At the r²SCAN level, HfNi4Au [F-43m, cubic] shows a density of electronic states g(E) within roughly 0.2 eV on either side of the Fermi level of 0.597 states/eV per atom, a ħω_p (directional average) of 3.645 eV and a mean ρ0 × λ over crystal directions of 12.54 10⁻¹⁶ Ω m².
At the HSE06 level, Zr2VIn [P4/mmm] shows a softest optical mode frequency at q = 0 (negative if unstable) of 115.7 cm-1.
According to PET-OMAD-S (machine-learned potential), Al3As2Sb [Cmc21, orthorhombic] has a heat of formation of -0.31 eV/atom.
According to mBJ, HfPtO4 [I41md, tetragonal] has an electron band mass of 1.27 m_0.